Simulation summary

With r²SCAN+rVV10, averaged at 300 K, we obtain for Ca3GeTe4 (space group R3m, rhombohedral) a mean hole effective mass mh* of 0.44 m0.
With r²SCAN+D4, averaged at 300 K, we obtain for AgCuWSe4 (space group I222, orthorhombic) a mean hole effective mass mh* of 1.06 m0.
With r²SCAN+rVV10, averaged at 300 K, we obtain for YBiTe3 (space group R3m) a mean hole effective mass mh* of 0.62 m0.
With r²SCAN+rVV10, averaged at 300 K, we obtain for ordered InSe0.5S0.5 (space group R3m, rhombohedral) a mean hole effective mass mh* of 0.38 m0.
With r²SCAN, averaged at 300 K, we obtain for CaMnAsH (space group P4/nmm, tetragonal) a mean hole effective mass mh* of 0.76 m0.
With r²SCAN+D4, averaged at 300 K, we obtain for cooperite (platinum(II) sulfide) a mean hole effective mass mh* of 0.81 m0.
With r²SCAN+D4, averaged at 300 K, we obtain for Li2BiSeBr3 (space group R3m, rhombohedral) a mean hole effective mass mh* of 2.27 m0.
With a calculation of effective masses (r²SCAN on PBE0's structure, without spin-orbit coupling), we obtain for Mg5CdTe2O12 (space group P1) a mean hole effective mass mh* of 4.86 m0, a minimum eigenvalue of the hole effective-mass tensor of 3.47 m0, a hole effective mass in the heaviest direction of 13 m0, a DOS effective mass md* for holes of 5.91 m0, an energy separation to the next band at the valence band maximum of 0.29 eV and a minimum energy spacing between the highest and second-highest valence bands near the band edge of 0.04 eV.
Calculations on anti-Ruddlesden–Popper Ca4As2O with a calculation of effective masses (r²SCAN on HSE06's structure, without spin-orbit coupling) yield a mean hole effective mass mh* of 0.77 m0, an electron density-of-states effective mass of 0.38 m0, a smallest principal value of the conduction-band effective mass tensor of 0.24 m0, a maximum directional electron effective mass of 1.08 m0, a vertical energy gap from the conduction band edge to the next band up of 0.64 eV and a DOS effective mass md* for holes of 1.28 m0.
Calculations on GaTeCl (space group Pnnm, orthorhombic) with r²SCAN, averaged at 300 K yield a mean hole effective mass mh* of 0.50 m0.
Calculations on Sr2ScO3Cl (space group P4/nmm) with r²SCAN+rVV10, averaged at 300 K yield a mean hole effective mass mh* of 1.75 m0.
Calculations on Zn5Te4I2 (space group P-4m2) with r²SCAN, averaged at 300 K yield a mean hole effective mass mh* of 0.79 m0.